Calculated properties

| Compound | Symmetry | Method | Calculated minimum direct energy gap [eV] |
|---|---|---|---|
| Ag(NO3)2 | C2/c | r²SCAN+rVV10 | 0.28 |
| orthorhombic silver thiocyanate | - | DFT-r2SCAN | 2.74 |